Computed values

short-circuited Pt/PbTiO3/Pt heterostructure (tetragonal P4mm film, all layers (001)-oriented), 17 cation planes thick, ending in TiO2, at -2% biaxial strain, fcc Pt strained to fit the film, abrupt single-domain model / r²SCAN+rVV10 (remark: this method missed its lab check; includes any change in the interface's bonding) / change in the electron barrier on polarization switching (pointing away from the electrode minus toward it) -0.22 eV / change in the electron barrier on polarization switching (pointing away from the electrode minus toward it, scaled to a thick film) -0.22 eV / effective screening length -0.009 Å
MFM capacitor at V = 0 (film: Pca21 Hf0.5Zr0.5O2 (001), both electrodes: MoN (0001) with N termination), 8 cation planes thick, ordered alloy, NiAs-type MoN strained to fit the film, abrupt single-domain model, polarization counted from cubic fluorite / LDA on r²SCAN+rVV10 geometries (remark: the same calculation in r2SCAN+rVV10 missed its lab check; the electrode is strained by up to 8.1%; an electrode reconstructed; includes any change in the interface's bonding) / change in the electron barrier on polarization switching (pointing away from the electrode minus toward it) -0.33 eV
FE Hf0.5Zr0.5O2(111) (Pca2_1) between (111)-oriented palladium plates with no voltage across them, 6 cation planes thick, ordered alloy, fcc Pd strained to fit the film, abrupt single-domain model, polarization counted from cubic fluorite / PBEsol on r²SCAN+rVV10 geometries (remark: the same calculation in r2SCAN+rVV10 missed its lab check; includes any change in the interface's bonding) / change in the electron barrier on polarization switching (pointing away from the electrode minus toward it) 0.16 eV
parallel-plate capacitor of wurtzite-type Al0.67Sc0.33N(0001) with both Al(111) plates grounded, 8 cation planes thick, ordered alloy with zigzag chains of the rarer cation, fcc Al strained to fit the film, abrupt single-domain model, with 1 N removed and 1 O added for each outermost cation at its top interface, at the bottom electrode / r²SCAN+rVV10 (remark: this method missed its lab check; an electrode reconstructed; carriers spilled into the film in r2SCAN+rVV10, so barriers and fields reflect a pinned band edge, not the interface; includes any change in the interface's bonding) / change in the electron barrier on polarization switching (pointing away from the electrode minus toward it) -0.45 eV / change in the electron barrier on polarization switching (pointing away from the electrode minus toward it, scaled to a thick film) -0.46 eV / effective screening length -0.019 Å
(111)-oriented polar orthorhombic Hf0.5Zr0.5O2 (space group Pca2_1) between short-circuited (0001)-oriented ruthenium electrodes, 6 cation planes thick, ordered alloy, hcp Ru strained to fit the film, abrupt single-domain model, polarization counted from cubic fluorite, with W in place of all the outermost cations and 1 O added for each outermost cation at its top interface, at the top electrode / TASK on r²SCAN+rVV10 geometries (remark: the same calculation in r2SCAN+rVV10 missed its lab check; includes any change in the interface's bonding) / change in the electron barrier on polarization switching (pointing away from the electrode minus toward it) 0.47 eV
parallel-plate capacitor of wurtzite-type Al0.67Sc0.33N(0001) with both Ta(111) plates grounded, 8 cation planes thick, ordered alloy with zigzag chains of the rarer cation, bcc Ta strained to fit the film, single domain / TASK on r²SCAN+rVV10 geometries (remark: the same calculation in r2SCAN+rVV10 missed its lab check; the electrode is strained by up to 5.3%; an electrode reconstructed; an interface reacted; includes any change in the interface's bonding) / change in the electron barrier on polarization switching (pointing away from the electrode minus toward it) 0.50 eV
short-circuited Cr/BaTiO3/Cr heterostructure (tetragonal P4mm film, all layers (001)-oriented), 17 cation planes thick, ending in TiO2, bcc Cr strained to fit the film, abrupt single-domain model / LDA on r²SCAN+rVV10 geometries (remark: the same calculation in r2SCAN+rVV10 missed its lab check; sensitive to spin; carriers spilled into the film in r2SCAN+rVV10, so barriers and fields reflect a pinned band edge, not the interface; includes any change in the interface's bonding) / change in the electron barrier on polarization switching (pointing away from the electrode minus toward it) 0.57 eV
MFM capacitor at V = 0 (film: Pca21 Hf0.5Zr0.5O2 (001), both electrodes: WN (0001) with N termination), 8 cation planes thick, ordered alloy, NiAs-type WN strained to fit the film, abrupt single-domain model, polarization counted from cubic fluorite / PBEsol with a finer k-mesh on r²SCAN+rVV10 geometries (remark: the same calculation in r2SCAN+rVV10 missed its lab check; the electrode is strained by up to 7.2%; the relaxation didn't fully converge; an electrode reconstructed; includes any change in the interface's bonding) / change in the electron barrier on polarization switching (pointing away from the electrode minus toward it) -1.32 eV